Simulation summary

- Ti2TaCu6 (P6/mmm), (11-20) surface, 10.9 Å slab: PBEsol work function Φ 4.92 eV
- Bi2InSb3Te9 (P3m1), neutral Te vacancy (site 4 of 9), 45-atom cell, from the pure elements: SevenNet-0+D3(BJ) (machine-learned potential) formation energy E_f 1.25 eV
- AgCu2AsSe4 (Fmm2): HISS volume 22.8 A^3/atom
- GeO2 (Pnma), Ga substituting for Ge, 1 in 8: vdW-DF2 (remark: doubtful: it includes the strain energy of another functional's geometry) ΔE_sub 0.74 eV